{"formula": "a-Ge21S79", "xc": "r²SCAN+D3", "remark": "a learned potential made the glass", "per-atom formation energy [eV atom⁻¹]": -0.144}
{"formula": "a-Si0.64Mg0.36OxNy (N/(N+O) = 0.4)", "xc": "r2SCAN", "remark": "a learned potential made the glass", "per-atom formation energy [eV atom⁻¹]": -2.116}
{"formula": "a-Ga5Ge32Te63", "xc": "r²SCAN+D3", "remark": "a learned potential made the glass", "per-atom formation energy [eV atom⁻¹]": 0.00534}
{"formula": "a-As19Te81", "xc": "r²SCAN+D3", "remark": "a learned potential made the glass", "per-atom formation energy [eV atom⁻¹]": 0.117}